Simulation summary

According to RPBE on r²SCAN geometries, Ru migration by the vacancy mechanism in ZrC (Fm-3m) (on Zr's site, paired with a vacancy of Zr, rich limits set by the pure elements or spontaneous vacancies, ignoring other compounds) (remark: the same calculation in r2SCAN missed its lab check; a lower resting form isn't counted; a lower path may be missing; diffusion in real samples may be far faster) has an Ea for diffusion, equilibrium cv, Zr-rich of 8.94 eV and an Ea for diffusion, equilibrium cv, C-rich of 8.07 eV. At the PBEsol on r²SCAN geometries level, vacancy-mediated migration of Ni in dimolybdenum nitride (I4_1/amd, #141) (on Mo's site, paired with a vacancy of Mo, rich limits set by the pure elements or spontaneous vacancies, ignoring other compounds) (remark: the same calculation in r2SCAN missed its lab check; the host's order may not be its lowest; the perfect host can distort, which makes this less sure; may not be converged with the cell's size; a lower path may be missing; diffusion in real samples may be far faster) shows an Ea for diffusion, equilibrium cv, Mo-rich of 3.11 eV and an Ea for diffusion, equilibrium cv, N-rich of 2.81 eV. At the RPBE on r²SCAN geometries level, vacancy-mediated migration of Si in tantalum (Im-3m, #229) (on Ta's site, paired with a vacancy of Ta) (remark: the same calculation in r2SCAN missed its lab check on differences between solutes) shows an activation energy for diffusion including vacancy formation, thermal equilibrium vacancies of 3.26 eV and an activation energy for diffusion with a frozen-in vacancy concentration of 0.31 eV. According to PBEsol on r²SCAN geometries, Mo migration by the vacancy mechanism in RuAl (Pm-3m) (on Al's site, paired with a vacancy of Al, rich limits set by the pure elements or spontaneous vacancies, ignoring other compounds) (remark: the same calculation in r2SCAN missed its lab check; the vacancy wasn't relaxed in its final electronic state; diffusion in real samples may be far faster) has an Ea for diffusion, equilibrium cv, Ru-rich of 6.58 eV and an Ea for diffusion, equilibrium cv, Al-rich of 7.83 eV. At the optB86b-vdW on r²SCAN geometries level, Ag migration by the vacancy mechanism in TiB2 (P6/mmm) (on Ti's site, paired with a vacancy of Ti, rich limits set by the pure elements or spontaneous vacancies, ignoring other compounds) (remark: the same calculation in r2SCAN missed its lab check; may not be converged with the cell's size; diffusion in real samples may be far faster) shows an Ea for diffusion, equilibrium cv, Ti-rich of 10.28 eV and an Ea for diffusion, equilibrium cv, B-rich of 6.99 eV. According to RPBE on r²SCAN geometries, W migration by the vacancy mechanism in Rh (Fm-3m) (on Rh's site, paired with a vacancy of Rh) (remark: the same calculation in r2SCAN missed its lab check on differences between solutes) has an activation energy for diffusion including vacancy formation, thermal equilibrium vacancies of 3.89 eV and an activation energy for diffusion with a frozen-in vacancy concentration of 2.13 eV. At the RPBE on r²SCAN geometries level, migration of the Zr vacancy in zirconium (P6_3/mmc, #194) (self-diffusion) shows an activation energy for diffusion including vacancy formation, thermal equilibrium vacancies of 2.66 eV. According to PBEsol on r²SCAN geometries, the Cu–vacancy pair moving on the Ta sublattice in Ta4N3 (I4/mmm, #139) (an ordered alloy, rich limits set by the pure elements or spontaneous vacancies, ignoring other compounds) (remark: the same calculation in r2SCAN missed its lab check; diffusion in real samples may be far faster) has an Ea for diffusion, equilibrium cv, Ta-rich of 4.83 eV and an Ea for diffusion, equilibrium cv, N-rich of 3.83 eV. According to optB86b-vdW on r²SCAN geometries, vacancy-mediated migration of Sn in dititanium nitride (P4_2/mnm, #136) (on Ti's site, paired with a vacancy of Ti, rich limits set by the pure elements or spontaneous vacancies, ignoring other compounds) (remark: the same calculation in r2SCAN missed its lab check; diffusion in real samples may be far faster) has an Ea for diffusion, equilibrium cv, Ti-rich of 4.79 eV and an Ea for diffusion, equilibrium cv, N-rich of 2.61 eV. At the DFT-r2SCAN level, migration of the Ta vacancy in tantalum nitride (P-62m, #189) (self-diffusion, rich limits set by the pure elements or spontaneous vacancies, ignoring other compounds) (remark: this method missed its lab check; diffusion in real samples may be far faster) shows an Ea for diffusion, equilibrium cv, Ta-rich of 6.24 eV and an Ea for diffusion, equilibrium cv, N-rich of 3.54 eV. According to optB86b-vdW on r²SCAN geometries, migration of the Ti vacancy in titanium disilicide (Fddd, #70) (self-diffusion, axes a < b < c, rich limits set by the pure elements or spontaneous vacancies, ignoring other compounds) (remark: the same calculation in r2SCAN missed its lab check; an upper bound; diffusion in real samples may be far faster) has an Ea for diffusion, equilibrium cv, Ti-rich of 7.65 eV and an Ea for diffusion, equilibrium cv, Si-rich of 6.00 eV. At the PBEsol on r²SCAN geometries level, Li migration by the vacancy mechanism in NiSi (Pnma) (on Si's site, paired with a vacancy of Si, axes b < a < c, rich limits set by the pure elements or spontaneous vacancies, ignoring other compounds) (remark: the same calculation in r2SCAN missed its lab check; diffusion in real samples may be far faster) shows an Ea for diffusion, equilibrium cv, Ni-rich of 2.16 eV and an Ea for diffusion, equilibrium cv, Si-rich of 3.34 eV. At the optB86b-vdW on r²SCAN geometries level, vacancy-mediated migration of Ru in scandium trialuminide (Pm-3m, #221) (on Al's site, paired with a vacancy of Al, rich limits set by the pure elements or spontaneous vacancies, ignoring other compounds) (remark: the same calculation in r2SCAN missed its lab check; diffusion in real samples may be far faster) shows an Ea for diffusion, equilibrium cv, Al-rich of 3.41 eV and an Ea for diffusion, equilibrium cv, Sc-rich of 2.77 eV. At the DFT-r2SCAN level, Al migration by the vacancy mechanism in Cu (Fm-3m) (on Cu's site, paired with a vacancy of Cu) (remark: this method missed its lab check on differences between solutes) shows an activation energy for diffusion including vacancy formation, thermal equilibrium vacancies of 1.87 eV and an activation energy for diffusion with a frozen-in vacancy concentration of 0.71 eV. According to optB86b-vdW on r²SCAN geometries, vacancy-mediated migration of Mg in tungsten carbide (P-6m2, #187) (on W's site, paired with a vacancy of W, rich limits set by the pure elements or spontaneous vacancies, ignoring other compounds) (remark: the same calculation in r2SCAN missed its lab check; may not be converged with the cell's size; diffusion in real samples may be far faster) has an Ea for diffusion, equilibrium cv, W-rich of 9.25 eV and an Ea for diffusion, equilibrium cv, C-rich of 8.76 eV. At the optB86b-vdW on r²SCAN geometries level, vacancy-mediated migration of Ag in titanium (P6_3/mmc, #194) (on Ti's site, paired with a vacancy of Ti) (remark: the same calculation in r2SCAN missed its lab check on differences between solutes) shows an activation energy for diffusion including vacancy formation, thermal equilibrium vacancies of 2.73 eV and an activation energy for diffusion with a frozen-in vacancy concentration of 0.55 eV.